- GaN(10-10), with one F on each top Ga and one H on each top N, after adsorbing 6.1 HF per nm², 0.99 nm² cell: r2SCAN+rVV10 (remark: a rebuilt layer, which a real surface needn't reach; from a provisional projection) pre-modification mean ICOHP of the back bonds to Ga that survive, at surface N that becomes bonded to 1 added H -5.72 eV, final-state average ICOHP of the unbroken back bonds to Ga of surface N atoms having 1 added H neighbors -5.52 eV